In-substituted NiAl(100) (Al-terminated, one Al → In, site depth 5.7 Å) | rev-vdW-DF2 | h_In above the clean-surface top atomic plane: -5.68 Å | off-site displacement of In: 0.05 Å | shortest In–Ni distance: 2.59 Å | shortest In–Al distance: 2.90 Å | QTAIM charge of In: 0.17 e | largest atomic displacement in the host lattice: 0.14 Å
In_Mo in MoSi2(10-11) (hexagonal, Si termination, site depth 4.6 Å) | rev-vdW-DF2 | h_In above the clean-surface top atomic plane: -4.45 Å | off-site displacement of In: 0.11 Å | shortest In–Si distance: 2.69 Å | shortest In–Mo distance: 3.08 Å | QTAIM charge of In: 0.43 e | largest atomic displacement in the host lattice: 0.34 Å